Formula, Space group, System, Method, Result, measured
TaNa2CsSe4, No. 121, on the lattice of CsNa2VSe4, HSE06, calculated band gap 2.9 eV, -
Fe3Cr, No. 166, -, PBEsol, net magnetization 1.4 μB/atom, -
Al2BaO4, No. 182, "+2.4% uniaxial strain along [0001], other dimensions held", PBEsol, calculated band gap 3.9 eV, unstrained Al2BaO4 (P63): band gap 5.8 eV (approximate)
C21H12OSe2, No. 13, -, r2SCAN+D3(BJ), formation enthalpy 0.0 eV atom⁻¹, -